Simulation summary

r²SCAN+rVV10 predicts that TlInSe2 (thallium indium selenide) (R-3m, #166) has a bulk modulus of 49 GPa.
r2SCAN gives half-Heusler MgPtSb a bulk modulus of 105 GPa.
r2SCAN predicts that SiC4H8Br4 (P-42_1c, #114) has a bulk modulus of 7 GPa.
r2SCAN gives V9O22 (vanadium oxide) (P2_1/m, #11) a bulk modulus of 73 GPa.